Simulation summary

| Compound | Space group | System | Functional | Remark | Result | lab value |
|---|---|---|---|---|---|---|
| Ga₅ZnNb₂ | #65 | - | DFT-PBEsol | - | density 8.109 g/cm³; mean distance to the nearest neighbour 2.653 Å; lattice constant a 5.325 Å; lattice constant b 8.657 Å; lattice constant c 5.329 Å; mean distance from the Nb site to its 12 nearest neighbours 2.800 Å | - |
| IrYP₂ | #119 | - | DFT-PBEsol | - | density 8.032 g/cm³; mean distance to the nearest neighbour 2.457 Å; lattice constant a 3.833 Å; lattice constant c 9.654 Å; mean distance from the Ir site to its 4 nearest neighbours 2.295 Å | - |
| NaRb₅S₂Te | #123 | - | DFT-HSE06 | - | density 2.369 g/cm³; mean distance to the nearest neighbour 3.091 Å; lattice constant a 6.186 Å; lattice constant c 11.76 Å; mean distance from S to its nearest neighbour 2.585 Å | - |
| AlCr | #221 | - | DFT-r2SCAN | not the ground state | density 4.710 g/cm³; mean distance to the nearest neighbour 2.625 Å; lattice constant a 3.031 Å; mean distance from the Cr site to its 12 nearest neighbours 2.760 Å | - |
| GaInAg₂SeTe₃ | #1 | at 6 GPa | DFT-HSE06 | - | density 6.485 g/cm³; mean distance to the nearest neighbour 2.525 Å; shortest distance from Ga to its first shell of neighbours 2.378 Å; longest distance from Ga to its first shell of neighbours 2.570 Å; change in volume -10.99 % | - |
| AgK₃Br₃I | #8 | - | DFT-r2SCAN | - | density 3.406 g/cm³; mean distance to the nearest neighbour 2.964 Å; lattice constant a 9.530 Å; lattice constant b 9.539 Å; lattice constant c 7.845 Å; β of the conventional cell 126.0 ° | - |
| nickel monogermanide | #198 | - | DFT-PBEsol | - | density 8.634 g/cm³; mean distance to the nearest neighbour 2.433 Å; lattice constant a 4.657 Å; mean distance from the Ni site to its 13 nearest neighbours 2.665 Å | - |
| Pb₂Cd₂AsP₂Sb | #5 | - | DFT-r2SCAN | - | density 6.222 g/cm³; mean distance to the nearest neighbour 2.641 Å; lattice constant a 13.91 Å; lattice constant b 6.153 Å; lattice constant c 6.253 Å; β of the conventional cell 116.5 ° | - |
| Zr2SSe2Te | P3m1 | - | r2SCAN+D3(BJ) | - | density 5.302 g/cm³; mean distance to the nearest neighbour 2.681 Å; lattice constant a 3.800 Å; lattice constant c 12.53 Å; mean distance from the Zr site to its 6 nearest neighbours 2.712 Å | - |
| PbGeAs2 | I-42d | - | DFT-PBEsol | - | density 7.056 g/cm³; mean distance to the nearest neighbour 2.570 Å; lattice constant a 7.044 Å; lattice constant c 8.151 Å; mean distance from the Pb site to its 4 nearest neighbours 2.992 Å | - |
| ZnAuTi₂ | #139 | - | DFT-PBEsol | - | density 9.582 g/cm³; mean distance to the nearest neighbour 2.771 Å; lattice constant a 3.919 Å; lattice constant c 8.080 Å; mean distance from the Au site to its 12 nearest neighbours 2.800 Å | - |
| BiKF₄ | #141 | - | DFT-r2SCAN | - | density 5.532 g/cm³; mean distance to the nearest neighbour 2.435 Å; lattice constant a 5.903 Å; lattice constant c 11.17 Å; mean distance from the K site to its 8 nearest neighbours 2.639 Å | - |
| In₃NP₂ | #21 | - | DFT-r2SCAN | - | density 5.307 g/cm³; mean distance to the nearest neighbour 2.332 Å; lattice constant a 5.613 Å; lattice constant b 16.72 Å; lattice constant c 5.606 Å; mean distance from the In site to its first shell of neighbours 2.234 Å | - |
| InHg₂AgSe₄ | #121 | - | DFT-r2SCAN | - | density 6.770 g/cm³; mean distance to the nearest neighbour 2.634 Å; lattice constant a 6.166 Å; lattice constant c 12.12 Å; mean distance from Se to its 4 nearest neighbours 2.655 Å | - |
| PbSi₃ | #187 | - | DFT-r2SCAN | - | density 4.958 g/cm³; mean distance to the nearest neighbour 2.436 Å; lattice constant a 4.072 Å; lattice constant c 13.60 Å; mean distance from the Pb site to its 4 nearest neighbours 2.611 Å | - |
| In₄SbPBi₂ | #82 | - | DFT-r2SCAN | - | density 6.276 g/cm³; mean distance to the nearest neighbour 2.704 Å; lattice constant a 6.499 Å; lattice constant c 12.90 Å; mean distance from Sb to its 4 nearest neighbours 2.831 Å; mean distance from P to its 4 nearest neighbours 2.595 Å | - |
| Hf2B | R-3m | - | DFT-r2SCAN | - | density 12.57 g/cm³; mean distance to the nearest neighbour 2.468 Å; lattice constant a 3.166 Å; lattice constant c 33.57 Å; mean distance from the Hf site to its first shell of neighbours 2.939 Å | - |
| tungsten hemicarbide | #58 | - | DFT-r2SCAN | - | density 16.91 g/cm³; mean distance to the nearest neighbour 2.112 Å; lattice constant a 4.683 Å; lattice constant b 5.273 Å; lattice constant c 3.021 Å; mean distance from the W site to its 3 nearest neighbours 2.115 Å | W2C (β): density 17.34 g/cm³ (X-ray density) |
| In₂LiNaO₄ | #82 | - | DFT-r2SCAN | - | density 4.689 g/cm³; mean distance to the nearest neighbour 2.077 Å; lattice constant a 4.865 Å; mean distance from Na to its 4 nearest neighbours 2.247 Å; mean distance from Li to its 4 nearest neighbours 2.047 Å | - |
| MgYZr2C | P4/mmm | - | DFT-r2SCAN | - | density 4.856 g/cm³; mean distance to the nearest neighbour 2.535 Å; lattice constant a 4.630 Å; lattice constant c 4.908 Å; mean distance from the Y site to its 2 nearest neighbours 2.454 Å | - |
| InNaTe₂ | #5 | - | DFT-r2SCAN | - | density 4.913 g/cm³; mean distance to the nearest neighbour 2.903 Å; lattice constant a 7.099 Å; lattice constant b 5.121 Å; lattice constant c 7.478 Å; β of the conventional cell 102.2 ° | - |
| ZrHf₂S₂Te₂Se₂ | #12 | - | r2SCAN+D3(BJ) | - | density 6.492 g/cm³; mean distance to the nearest neighbour 2.652 Å; lattice constant a 14.55 Å; lattice constant b 3.754 Å; lattice constant c 9.049 Å; β of the conventional cell 106.6 ° | - |
| MgCdSe₂ | #26 | - | DFT-HSE06 | - | density 4.423 g/cm³; mean distance to the nearest neighbour 2.598 Å; lattice constant a 4.291 Å; lattice constant b 7.406 Å; lattice constant c 6.963 Å; mean distance from the Mg site to its 4 nearest neighbours 2.580 Å | - |
| GaInB₂As₄ | #38 | - | DFT-r2SCAN | - | density 5.467 g/cm³; mean distance to the nearest neighbour 2.241 Å; lattice constant a 3.709 Å; lattice constant b 7.442 Å; lattice constant c 11.13 Å; mean distance from the As site to its first shell of neighbours 2.303 Å | - |